Simulation summary

[transition-state theory with Eckart tunneling on ωB97M-V//ωB97X-D3(BJ)] vapor-phase oxidative addition (OA) step Rh(CH2CHCH2)(CO)2 + NH3 → RhH(CH2CHCH2)(NH2)(CO)2 (remark: this method missed its lab check on rates; may be far slower at low pressure): log10 of the rate constant in cm³ molecule⁻¹ s⁻¹ (100 °C, high-pressure limit) = -37.8, log10 of the rate constant in cm³ molecule⁻¹ s⁻¹ (200 °C, high-pressure limit) = -32.7, log10 of the rate constant in cm³ molecule⁻¹ s⁻¹ (300 °C, high-pressure limit) = -29.3, log10 of the rate constant in cm³ molecule⁻¹ s⁻¹ (400 °C, high-pressure limit) = -26.8
[transition-state theory with Eckart tunneling on PBE0-D3(BJ)//ωB97X-D3(BJ)] the gas-phase abstraction BBr3 + SiCl3 → BBr2 + SiBrCl3: log10 of the rate constant in cm³ molecule⁻¹ s⁻¹ (100 °C, high-pressure limit) = -20.5, log10 of the rate constant in cm³ molecule⁻¹ s⁻¹ (200 °C, high-pressure limit) = -19.4, log10 of the rate constant in cm³ molecule⁻¹ s⁻¹ (300 °C, high-pressure limit) = -18.6, log10 of the rate constant in cm³ molecule⁻¹ s⁻¹ (400 °C, high-pressure limit) = -18.1
[transition-state theory with Eckart tunneling on ωB97M-V//ωB97X-D3(BJ)] the gas-phase oxidative addition Ru(CH2CHCHCH2)(CO)2 + SiH2Cl2 → Ru(CH2CHCHCH2)(SiH2Cl)Cl(CO)2 (remark: this method missed its lab check on rates; overstated, as the saddle lies below the reactants; may be far slower at low pressure): log10 of the rate constant in cm³ molecule⁻¹ s⁻¹ (100 °C, high-pressure limit) = -14.5, log10 of the rate constant in cm³ molecule⁻¹ s⁻¹ (200 °C, high-pressure limit) = -14.8, log10 of the rate constant in cm³ molecule⁻¹ s⁻¹ (300 °C, high-pressure limit) = -15.0, log10 of the rate constant in cm³ molecule⁻¹ s⁻¹ (400 °C, high-pressure limit) = -15.1
[transition-state theory with Eckart tunneling on PBE0-D3(BJ)//ωB97X-D3(BJ)] gas-phase ligand-exchange reaction BCl3 + Si2H6 → BHCl2 + SiH3SiH2Cl (remark: not checked against measurements): log10 of the rate constant in cm³ molecule⁻¹ s⁻¹ (100 °C, high-pressure limit) = -26.0, log10 of the rate constant in cm³ molecule⁻¹ s⁻¹ (200 °C, high-pressure limit) = -23.4, log10 of the rate constant in cm³ molecule⁻¹ s⁻¹ (300 °C, high-pressure limit) = -21.7, log10 of the rate constant in cm³ molecule⁻¹ s⁻¹ (400 °C, high-pressure limit) = -20.5
[transition-state theory with Eckart tunneling on PW6B95-D3(BJ)//ωB97X-D3(BJ)] the gas-phase silylation RhCl(CO)2 + Si2Cl6 → Rh(SiCl3)(CO)2 + SiCl4 (remark: not checked against measurements; overstated, as the saddle lies below the reactants): log10 of the rate constant in cm³ molecule⁻¹ s⁻¹ (100 °C, high-pressure limit) = -13.9, log10 of the rate constant in cm³ molecule⁻¹ s⁻¹ (200 °C, high-pressure limit) = -14.4, log10 of the rate constant in cm³ molecule⁻¹ s⁻¹ (300 °C, high-pressure limit) = -14.6, log10 of the rate constant in cm³ molecule⁻¹ s⁻¹ (400 °C, high-pressure limit) = -14.8
[transition-state theory with Eckart tunneling on r²SCAN-D4//ωB97X-D3(BJ)] gas-phase reaction SiHCl3 + H2O2 → SiCl3OOH + H2 (remark: the same calculation in ωB97M-V missed its lab check on rates): log10 of the rate constant in cm³ molecule⁻¹ s⁻¹ (100 °C, high-pressure limit) = -30.0, log10 of the rate constant in cm³ molecule⁻¹ s⁻¹ (200 °C, high-pressure limit) = -26.8, log10 of the rate constant in cm³ molecule⁻¹ s⁻¹ (300 °C, high-pressure limit) = -24.6, log10 of the rate constant in cm³ molecule⁻¹ s⁻¹ (400 °C, high-pressure limit) = -23.0
[transition-state theory with Eckart tunneling on ωB97M-V//ωB97X-D3(BJ)] the gas-phase oxidative addition W(CO)5 + SiH2Cl2 → WH(SiHCl2)(CO)5 (remark: this method missed its lab check on rates; overstated, as the saddle lies below the reactants; may be far slower at low pressure): log10 of the rate constant in cm³ molecule⁻¹ s⁻¹ (100 °C, high-pressure limit) = -11.6, log10 of the rate constant in cm³ molecule⁻¹ s⁻¹ (200 °C, high-pressure limit) = -12.3, log10 of the rate constant in cm³ molecule⁻¹ s⁻¹ (300 °C, high-pressure limit) = -12.8, log10 of the rate constant in cm³ molecule⁻¹ s⁻¹ (400 °C, high-pressure limit) = -13.1
[transition-state theory with Eckart tunneling on r²SCAN-D4//ωB97X-D3(BJ)] the gas-phase reaction C6H5NH2 + cyclo[NHSiH2NHSiH2] → C6H5NHSiH2NHSiH2NH2, second reactant: a molecular model of a silazane ring of two Si; surface modeled: silicon nitride (remark: not checked against measurements; a structure keeps a stray imaginary mode): log10 of the rate constant in cm³ molecule⁻¹ s⁻¹ (100 °C, high-pressure limit) = -23.1, log10 of the rate constant in cm³ molecule⁻¹ s⁻¹ (200 °C, high-pressure limit) = -21.6, log10 of the rate constant in cm³ molecule⁻¹ s⁻¹ (300 °C, high-pressure limit) = -20.5, log10 of the rate constant in cm³ molecule⁻¹ s⁻¹ (400 °C, high-pressure limit) = -19.8